Calculated properties

* Pb2HgSnTe4 [P2/m]: r²SCAN-L density of states within about 0.4 eV of the Fermi level 0.300 states/eV per atom
* LiUN2 [I41/amd], O substituting for N, 1 in 16: SOGGA density of states within about 0.4 eV of the Fermi level 0.940 states/eV per atom, spin polarisation near the Fermi level 69.08 %, net spin moment of the cell 9 μB, largest spin moment on one atom 1.225 μB
* C15 TiCr2: AM05 density of states within about 0.4 eV of the Fermi level 0.661 states/eV per atom
* SrPd2In [P63/mmc]: HSE12 density of states within about 0.4 eV of the Fermi level 0.368 states/eV per atom
* SrAg2GaSn [I4mm], Ag-site In, sublattice concentration 1/10: BEEF-vdW density of states within about 0.4 eV of the Fermi level 0.408 states/eV per atom
* Au3Ag2In4 [P3m1], neutral Ag on the Au site (next to 1 Ag and 7 In), supercell of 36 atoms: PBEsol density of states within about 0.4 eV of the Fermi level 0.352 states/eV per atom
* MgHf3Pd12 [P4/mmm], Pd-site Co (site 1 of 5), sublattice concentration 1/24: N12 (remark: doubtful) density of states within about 0.4 eV of the Fermi level 0.376 states/eV per atom
* Fe5Co2Pd2Ni [P4/mmm]: AM05 density of states within about 0.4 eV of the Fermi level 0.893 states/eV per atom, spin polarisation near the Fermi level -55.60 %, largest spin moment on one atom 2.764 μB
* SnSi7C2 [Cm], neutral vacant Si site (site 7 of 7), supercell of 30 atoms: TPSS density of states within about 0.4 eV of the Fermi level 0.119 states/eV per atom
* Ba2Au7Bi [P-4m2], Bi-site Pb, sublattice concentration 1/4: r2SCAN density of states within about 0.4 eV of the Fermi level 0.326 states/eV per atom
* SnSb3 [Pmm2]: r²SCAN+SOC (remark: doubtful: the cell may not be fully relaxed) density of states within about 0.4 eV of the Fermi level 0.458 states/eV per atom
* RuB [P-6m2], Ru-site Zn, 25% Zn-doped: PBEsol density of states within about 0.4 eV of the Fermi level 0.266 states/eV per atom
* Rh3Ni3Cu2Al8 [P4/mmm], neutral Rh-on-Al antisite (14-fold site), 32-atom cell: HSE06 density of states within about 0.4 eV of the Fermi level 0.310 states/eV per atom
* LaZnSi [P63/mmc], neutral Si interstitial, 36-atom cell: HSE06 density of states within about 0.4 eV of the Fermi level 0.401 states/eV per atom
* SnAg [P63/mmc]: r²SCAN-L density of states within about 0.4 eV of the Fermi level 0.391 states/eV per atom
* MnCoGe [Pnma]: GAM (remark: doubtful: the average over energy may be far from the value at the Fermi level itself, and can even change the other way) density of states within about 0.4 eV of the Fermi level 0.491 states/eV per atom